First-principles data

r2SCAN+rVV10 predicts that a surface Co atom (bonded to 9 Co, and to C of the adsorbate; 0.1 Å above the adsorbate-free surface's top heavy atom; one of 3 alike) beside reacted AlHMe2 (split into CH3Al (on Co), H (on Co) and CH3 (on Co)) on uncovered (0001) face of cobalt (coverage 1.19 per nm²) (remark: other products may be lower) has a shortest Co–Co bond of 2.42 Å, a longest Co-Co bond distance of 2.49 Å and a Co–C bond length to the adsorbate of 2.16 Å.